Calculated properties

Formula  Case  Functional  Remark  Vertical level above valence band of monolayer MoS2 (charge -1 to -2) [eV]  Relaxation energy after the vertical transition (charge -1 to -2) [eV]  Vertical level above valence band of monolayer MoS2 (charge -2 to -1) [eV]  Relaxation energy after the vertical transition (charge -2 to -1) [eV]  Mass-weighted displacement ΔQ between the charge states (-1/-2) [amu^½ Å]
Mo vacancy near the interface of h-BN on monolayer MoS2  depth 3.1 Å in the MoS2 monolayer from interface 2, 6 S neighbours  HSE06+D3(BJ)  one site in one model; the carrier is trapped on other atoms nearby; not converged with the cell's size; a broken-symmetry spin state; this method missed its lab check  1.71  0.05  1.52  0.14  2.8
an S vacancy near the interface of amorphous Al2O3 on monolayer MoS2  1.5 Å into the monolayer MoS2 from interface 2, at a site bonded to 3 Mo  HSE06+D3(BJ)  one site in one model; a nearby site is lower; a lower state of another sort isn't counted; a broken-symmetry spin state; this method missed its lab check; includes rebonding  2.32  0.22  1.95  0.15  3.6